Simulation summary

β-Si3N4(0001) terminated with 6.0 NH2 and 6.0 NH groups per nm², reaction N-Hf(C5H5)(NMe2)2* + N2H4 → N-Hf(C5H5)(NMe2)(NHNH2)* + HNMe2 (co-reactant's ligand exchange; following N-H* + HfCp(NMe2)3 → N-Hf(C5H5)(NMe2)2* + HNMe2; the grafted Hf is bonded to one NH of the surface), A = 1.50 nm² per surface cell by ωB97M-V//r²SCAN+rVV10 (remark: not checked against measurements) -> adsorption energy before reaction (negative if bound) -0.51 eV, reaction energy (from the separated reactants to the separated products) 0.02 eV, reaction energy (from the separated reactants to the separated products, at the best site found) -0.36 eV, reaction energy (from the separated reactants to the adsorbed products, before desorption) -0.06 eV, desorption energy of the gaseous product 0.07 eV